Simulation summary

## h-BN (space group P6₃/mmc), nearest-neighbor C_B–Mg_B pair, at the measured lattice, charge -1, spin 1/2, about C1 symmetry, nucleus: Mg with 4 N at 1.88 to 2.23 Å, part of the defect, 2.75 Å from the atom with the most spin
DFT-HSE06 results
remark: this charge is never the stable one; the isotropic part lacks core polarization
principal ²⁵Mg hyperfine value (smallest in size): -5.63 MHz
principal ²⁵Mg hyperfine value (middle in size): -5.73 MHz
principal ²⁵Mg hyperfine value (largest in size): -7.53 MHz

## As dangling bond (backed by two Ga and one As) with added OH near the interface of Al2O3 on As-terminated GaAs(001), site in GaAs, distance to interface 2 = 1.2 Å, lower (001) face with As termination, next to Al₂O₃
HISS results
remark: one site in one model; the site was built around H, so may be tight; a lower structure may be missing; the passivant also bonds to other atoms; not checked against measurements
binding energy (positive if bound) relative to a free OH radical (Fermi level at the VBM of GaAs): 3.59 eV

## cubic Al₂La (space group Fd-3m), nearest-neighbor Nᵢ–V_Al pair
DFT-PBEsol results
remark: not checked against measurements
formation energy relative to that of N's most stable site (extreme Al-rich limit, where a native defect costs no energy): 1.95 eV
formation energy relative to that of N's most stable site (extreme La-rich limit, where a native defect costs no energy): 0.75 eV
formation energy relative to that of N's most stable site (chemical potentials midway between their two extremes): 1.35 eV

## ZrO₂ in the polar orthorhombic Pca2_1 structure with S substituted on 6.25% of the anion sites, zero stress, Zr₃₂O₆₀S₄ supercell, homogeneous switching with the polar and spacer layers exchanging roles
DFT (LDA) results
remark: not checked against measurements
switching barrier: 117.2 meV per formula unit
energy of the reversed state relative to the start, with the dopants left in place: 84.6 meV per formula unit
spontaneous polarization (half the charge switched along c): 57.0 μC/cm²

## non-crystalline In–Ga–Zn oxide with [In]:[Ga]:[Zn] = 4:1:1, O atom (bonded to 4 In; 3.70 Å from the defect) at an O vacancy (charge +2; the missing O was bonded to 2 In and 1 Zn; nearest metals In at 2.3 Å, Zn at 2.4 Å, In at 2.6 Å, Zn at 2.9 Å and In at 3.1 Å)
DFT-r2SCAN results
remark: such values missed their lab check; a learned potential made the glass
quadrupole coupling C_Q of ¹⁷O: -1.39 MHz
field-gradient asymmetry η: 0.66

## amorphous Ga-Zn oxide (Ga:Zn = 1:2), H atom (of a hydroxyl; nearest O at 1.005 and 1.72 Å; its O has Ga at 1.94 Å (which has 4 O), Zn at 2.04 Å (4 O), Zn at 2.18 Å (2 O)) at interstitial H (charge -1; as a hydroxyl; nearest metals Ga at 2.5 Å, Zn at 2.6 Å, Zn at 2.7 Å, Zn at 2.8 Å and Ga at 2.8 Å)
LAK on r²SCAN geometries results
remark: such values missed their lab check, which had only other elements; a learned potential made the glass; metals trap two of the electrons, and in HSE06 such forms are almost never as stable as charge +1
quadrupole coupling C_Q of ²H: 0.183 MHz
field-gradient asymmetry η: 0.04

## diamond cubic Si (space group Fd-3m), nearest-neighbor As_Si–Nᵢ pair, M_tot = 0 μ_B at q = +2, M_tot = 1 μ_B at q = +1
DFT-r2SCAN results
remark: one charge is never the lowest (negative U); the pair isn't bound at some charges; other motions may carry the capture; one charge would lose its carrier to a band; such barriers missed their lab check, and real ones can be far lower
Marcus capture barrier (electron capture at charge +2): 1.13 eV

## interstitial O near the interface of HfO2 on Si(001), 0.5 Å into the amorphous HfO2 from interface 1, the upper (001) face of Si against HfO2, bonded to 1 Hf + 2 Si at charge 0, bonded to 1 Hf + 1 Si at charge -2
DFT-HSE06 results
remark: one site in one model; includes a wider rearrangement of the stack; its rebonding leaves an atom further out short of a bond; the defect moves or rebonds away from this site; not converged with the cell's size; this method missed its lab check
effective correlation energy U (charge -1): -4.44 eV

## the reaction Cu(hfac)2(g) + chd(g) → Cu(s) + 2 Hhfac(g) + C6H6(g), Hhfac: hexafluoroacetylacetone (enol), chd: 1,3-cyclohexadiene, hfac: hexafluoroacetylacetonate
r²SCAN+rVV10//rev-vdW-DF2 results
remark: this method missed its lab check, putting depositions too far uphill
electronic reaction energy: -0.92 eV
reaction free energy with each gas at 1 bar (200 °C): -1.79 eV
reaction free energy with each gas at 1 bar (300 °C): -1.95 eV
reaction free energy with each gas at 1 bar (400 °C): -2.12 eV

## wurtzite AlN, nearest-neighbor Zr_Al–Nᵢ pair, charge +1, spin 1/2, about C1 symmetry, nucleus: N with 1 N at 1.34 Å, 2 Al at 1.87 to 1.91 Å and 1 Zr at 2.16 Å, part of the defect, 1.34 Å from the atom with the most spin
DD-PBE0 on HSE06 geometries results
remark: the sign means little, as η is near 1
quadrupole coupling eQVzz/h of ¹⁴N: -3.06 MHz

## Ge(111) with one H on each top Ge atom, etch step (*Ge)3Ge(OCH3) + HCl(g) → (*Ge)2GeCl(OCH3) + *GeH (HCl breaking the Ge-Ge back bond), lateral cell area of 1.25 nm²
rev-vdW-DF2//r²SCAN+rVV10 results
remark: r2SCAN+rVV10 missed its lab check on barriers
activation barrier (from the adsorbed state): 1.82 eV
transition-state energy (relative to the separated reactants): 1.39 eV
reverse barrier: 1.17 eV

## H₂O + Si(OH)₃(CF₃) → CHF₃ + Si(OH)₄ (in water), solutes in molecular (undissociated) form, 1 M in pure water, implicit solvation only
ωB97M-V/SMD//B3LYP-D4 results
remark: checked against only a few measurements
Gibbs energy of reaction at 25 °C: -135.0 kJ/mol
electronic energy of reaction: -129.1 kJ/mol